{"formula": "In2Te", "sg": "Cmcm", "case": "(010) facet, 19.4 Å thick film", "xc": "DFT-r2SCAN", "surface energy γ [J/m^2]": 0.34}
{"formula": "HfTi3Au4", "sg": "Fmm2", "xc": "MACE-MPA-0 (machine-learned potential)", "Hill-averaged shear modulus G_H [GPa]": 33.26, "isotropic Young's modulus in the Voigt–Reuss–Hill (VRH) scheme [GPa]": 91.93, "largest normal-mode wavenumber at the simulation cell's Brillouin-zone center [cm^-1]": 182.0, "enthalpy of mixing ΔH_mix from the Pmma end members TiAu and HfAu [meV atom⁻¹]": 8.704, "Poisson's ratio from the Hill-averaged bulk and shear moduli": 0.382, "longitudinal wave velocity of the polycrystalline aggregate [km s⁻¹]": 3.662}
{"formula": "CaPt2Ga2", "sg": "P4/nmm", "xc": "HISS+SOC", "computed band gap [eV]": 0.00}
{"formula": "TaRh6Pt5", "sg": "Cmmm", "xc": "MACE-MPA-0 (machine-learned potential)", "lowest Γ-point phonon frequency excluding acoustic modes (imaginary reported as negative) [cm^-1]": 88.28}
{"formula": "Mg2Pd3As2", "sg": "C2/m", "case": "neutral As vacancy, 28 atoms per supercell", "xc": "LAK", "D(E) averaged from about 0.4 eV below to about 0.4 eV above E_F [states/eV per atom]": 0.362}
{"formula": "Pb2CdS3", "sg": "Cmcm", "case": "(001) facet, 8.7 Å thick film", "xc": "DFT-r2SCAN", "ionization potential [eV]": 4.78}
{"formula": "Ba3ZrFe2O9", "sg": "P-3m1", "case": "S on the O site (next to 2 Fe), dopant: S, 3.7%", "xc": "HISS", "total spin moment per cell [μ_B]": 24}
{"formula": "YZnIn2", "sg": "P4/mmm", "case": "neutral In vacancy, 32-atom cell", "xc": "DFT-PBEsol", "D(E) averaged from about 0.4 eV below to about 0.4 eV above E_F [states/eV per atom]": 0.450}
{"formula": "Sn2GeSi", "sg": "Pm", "case": "neutral Ge-on-Si antisite (next to 1 Ge and 3 Sn), 24-atom cell, from the pure elements", "xc": "DFT-r2SCAN", "defect formation energy [eV]": -0.21}
{"formula": "Sc2IrCoGa4", "sg": "Amm2", "case": "(010) facet, 8.1 Å thick film", "xc": "DFT-HSE06", "remark": "doubtful: it includes the strain energy of another functional's geometry", "surface energy γ [J/m^2]": 1.73}
{"formula": "Rb3Li3Zn2CdS6", "sg": "F222", "xc": "SOGGA11", "remark": "doubtful: it includes the strain energy of another functional's geometry", "enthalpy of mixing ΔH_mix from the I-4m2 end members RbLiCdS2 and RbLiZnS2 [meV atom⁻¹]": -2.202}
{"formula": "Li2CaMgCl6", "sg": "R3", "case": "Zn on the Mg site, sublattice concentration 1/4", "xc": "DFT-PBEsol", "substitutional energy [eV]": 2.46}
{"formula": "Zn3Si3WO12", "sg": "R3", "case": "B on the Si site, sublattice concentration 1/6", "xc": "DFT-PBEsol", "total spin moment per cell [μ_B]": 1, "largest on-site spin moment [μ_B]": 0.453}
{"formula": "In4Al3Sb7", "sg": "Cm", "case": "neutral O interstitial defect, 42 atoms per supercell", "xc": "DFT-HSE06", "computed widest gap in the density of states around E_F [eV]": 0.574, "computed highest occupied to lowest unoccupied eigenvalue gap [eV]": 0.574}
{"formula": "TaNbSn", "sg": "I4mm", "case": "neutral Nb-on-Ta antisite, 27-atom cell, from the pure elements", "xc": "DFT-PBEsol", "defect formation energy [eV]": -0.21}
{"formula": "Co2PtTe4", "sg": "I41/amd", "case": "Se on the Te site, sublattice concentration 1/16", "xc": "DFT-HSE06", "D(E) averaged from about 0.4 eV below to about 0.4 eV above E_F [states/eV per atom]": 0.307}
{"formula": "Fe2HfSi2", "sg": "Pbcm", "case": "(010) facet, 3.5 Å thick film", "xc": "DFT-PBEsol", "D(E) averaged from about 0.2 eV below to about 0.2 eV above E_F [states/eV per atom]": 0.743, "spin polarization P close to the Fermi level [%]": -21.95, "largest on-site spin moment [μ_B]": 1.417}
{"formula": "KLaS2", "sg": "R-3m", "case": "(11-20) surface, 12.7 Å film", "xc": "DFT-HSE06", "conduction band minimum below the vacuum level [eV]": 1.73}
{"formula": "PdCuTe4", "sg": "P2/m", "case": "neutral Pd vacancy, vs. pure elements, 24 atoms/cell", "xc": "optB88-vdW", "remark": "doubtful: it includes the strain energy of another functional's geometry", "defect formation energy [eV]": 1.51}
{"formula": "ScGa2AlN4", "sg": "Amm2", "case": "P on the N site (next to 1 Al, 2 Ga and 1 Sc), sublattice concentration 1/16", "xc": "DFT-HSE06", "substitutional energy [eV]": 2.38}
{"formula": "Pb5S3Te2", "sg": "R-3m", "case": "(010) facet, 8.7 Å thick film", "xc": "HISS", "conduction band minimum below the vacuum level [eV]": 3.30}
{"formula": "MgCd4S3Se2", "sg": "P1", "case": "neutral Cd vacancy (site 3 of 4), vs. pure elements, 30 atoms/cell", "xc": "mBEEF", "remark": "doubtful: it includes the strain energy of another functional's geometry", "defect formation energy [eV]": 4.01}
{"formula": "RhAg2Zn3", "sg": "P4/mmm", "xc": "BEEF-vdW", "D(E) averaged from about 0.4 eV below to about 0.4 eV above E_F [states/eV per atom]": 0.286}
{"formula": "BaSrGa6In2", "sg": "P4mm", "xc": "PET-OMat-S (machine-learned potential)", "volume per atom [Å³ per atom]": 24.8}
{"formula": "NbSn2S4Se2", "sg": "C2/m", "case": "isolated sheet, 1 monolayer", "xc": "r2SCAN+D3(BJ)", "average nearest-neighbour interatomic distance [Å]": 2.545, "geometric thickness (center to center of the outermost atoms) [Å]": 3.170, "lattice parameter along the a axis [Å]": 3.597, "unit-cell parameter b [Å]": 19.63}
{"formula": "ScTa2Fe9", "sg": "C2/m", "case": "Nb on the Ta site, sublattice concentration 1/6", "xc": "DFT-HSE06", "D(E) averaged from about 0.4 eV below to about 0.4 eV above E_F [states/eV per atom]": 0.431, "spin polarization P close to the Fermi level [%]": -0.97, "total spin moment per cell [μ_B]": 62.18, "largest on-site spin moment [μ_B]": 3.003}
{"formula": "TaRhCoZn", "sg": "F-43m", "case": "(110) facet, 4.2 Å thick film", "xc": "DFT-HSE06", "remark": "doubtful", "work function Φ [eV]": 4.46}
{"formula": "MgSnSb2", "sg": "I-42d", "xc": "OFR2", "computed widest gap in the density of states around E_F [eV]": 0.515, "computed highest occupied to lowest unoccupied eigenvalue gap [eV]": 0.515}
{"formula": "MgGa2Te4", "sg": "I-42m", "case": "(101) facet, 10.7 Å thick film", "xc": "DFT-HSE06", "ionization potential [eV]": 5.90}
{"formula": "AuCu5Sn6", "sg": "P-31m", "xc": "PET-OMat-S (machine-learned potential)", "ΔH_f [eV/atom]": -0.05}
{"formula": "Nb2Al3", "sg": "C2/m", "case": "(001) facet, 14.3 Å thick film", "xc": "DFT-r2SCAN", "average nearest-neighbour interatomic distance [Å]": 2.691, "vertical distance between the film's topmost and bottommost nuclei [Å]": 12.85, "shortest interatomic distance [Å]": 2.590}
{"formula": "Ti8Nb2C7N", "sg": "Cc", "case": "distant dopant pair", "xc": "DFT-PBEsol", "D(E) averaged from about 0.4 eV below to about 0.4 eV above E_F [states/eV per atom]": 0.377, "binding energy E_b of the defect pair (negative for attraction) [eV]": -0.016}